Within PBEsol, orthorhombic AlB4N5 in Imm2 is found to have a k at 193 nm of 0.081.

Within r2SCAN, rhombohedral FeTlO3 in R-3 (remark: doubtful: two programs disagree under PBEsol) is found to have a k at 193 nm of 1.598.